Q: What does r2SCAN+rVV10 shifted to the HSE06 gap give for KNaZrS3 (space group C2/c)?
A: The refractive index in the long-wavelength limit is 2.17, the high-frequency dielectric constant is 4.69, the refractive index at 589 nm is 2.31, the birefringence in the long-wavelength limit is 0.183, the Δn at 589 nm is 0.227 and the Abbe number is 9.3.

Q: What does r2SCAN shifted to the HSE06 gap give for Hg2CdF6 (space group P42/mnm)?
A: The refractive index in the long-wavelength limit is 1.65, the high-frequency dielectric constant is 2.72, the refractive index at 589 nm is 1.68, the birefringence in the long-wavelength limit is 0.027, the Δn at 589 nm is 0.026 and the Abbe number is 30.

Task: estimate the r2SCAN+U shifted to the HSE06 gap result for TlHg2MoF6 (space group Immm).
Answer: refractive index in the long-wavelength limit 2.00, high-frequency dielectric constant 4.01, refractive index at 589 nm 1.97, birefringence in the long-wavelength limit 0.257, Δn at 589 nm 0.106 and direct-transition absorption onset at α = 1 × 10⁴ cm⁻¹ 1.74 eV

Task: estimate the r2SCAN+rVV10 shifted to the HSE06 gap result for C6H4N2O7U (space group C2).
Answer: refractive index in the long-wavelength limit 1.71, high-frequency dielectric constant 2.92, refractive index at 589 nm 1.74, birefringence in the long-wavelength limit 0.163, Δn at 589 nm 0.187 and Abbe number 27

Task: estimate the r2SCAN shifted to the HSE06 gap + spin-orbit coupling result for Na2Tl3I3Br2 (space group I4/mmm).
Answer: refractive index in the long-wavelength limit 2.14, high-frequency dielectric constant 4.57, refractive index at 589 nm 2.32, birefringence in the long-wavelength limit 0.077, Δn at 589 nm 0.146 and direct-transition absorption onset at α = 1 × 10⁴ cm⁻¹ 2.59 eV

Q: What does r2SCAN+rVV10 shifted to the HSE06 gap give for LiZnBr3 (space group P21/m)?
A: The refractive index in the long-wavelength limit is 1.82, the high-frequency dielectric constant is 3.32, the refractive index at 589 nm is 1.86, the birefringence in the long-wavelength limit is 0.019, the Δn at 589 nm is 0.021 and the Abbe number is 32.

Task: estimate the r2SCAN shifted to the HSE06 gap result for RbKHgF6 (space group P3m1).
Answer: refractive index in the long-wavelength limit 1.80, high-frequency dielectric constant 3.25, refractive index at 589 nm 1.96, birefringence in the long-wavelength limit 0.166, Δn at 589 nm 0.308 and direct-transition absorption onset at α = 1 × 10⁴ cm⁻¹ 2.51 eV

Task: estimate the r2SCAN shifted to the HSE06 gap + spin-orbit coupling result for NaAt (space group Fm-3m).
Answer: refractive index in the long-wavelength limit 2.02, high-frequency dielectric constant 4.10, refractive index at 589 nm 2.15, direct-transition absorption onset at α = 1 × 10⁴ cm⁻¹ 2.54 eV, theoretical onset energy in excess of the band gap Eg 0.03 eV and direct-transition absorption onset at α = 10 × 10⁴ cm⁻¹ 3.94 eV

Task: estimate the r2SCAN+rVV10 shifted to the HSE06 gap result for C6H6N10O10 (space group P2_1/c).
Answer: refractive index in the long-wavelength limit 1.90, high-frequency dielectric constant 3.59, refractive index at 589 nm 2.06, birefringence in the long-wavelength limit 0.318, Δn at 589 nm 0.427 and Abbe number 5.0

Q: What does r2SCAN shifted to the HSE06 gap give for Na2AgTcF8 (space group Cmmm)?
A: The refractive index in the long-wavelength limit is 1.72, the high-frequency dielectric constant is 2.97, the refractive index at 589 nm is 2.25, the birefringence in the long-wavelength limit is 0.469, the Δn at 589 nm is 1.566 and the direct-transition absorption onset at α = 1 × 10⁴ cm⁻¹ is 2.13 eV.

Task: estimate the r2SCAN+rVV10 shifted to the HSE06 gap result for Hg2SnSe4 (space group I-4).
Answer: refractive index in the long-wavelength limit 3.01, high-frequency dielectric constant 9.07, refractive index at 589 nm 3.33, birefringence in the long-wavelength limit 0.037, Δn at 589 nm 0.001 and direct-transition absorption onset at α = 1 × 10⁴ cm⁻¹ 1.05 eV

Task: estimate the r2SCAN shifted to the HSE06 gap result for KBeP (space group C2/m).
Answer: refractive index in the long-wavelength limit 2.33, high-frequency dielectric constant 5.41, refractive index at 589 nm 2.54, birefringence in the long-wavelength limit 0.466, Δn at 589 nm 0.665 and Abbe number 6.9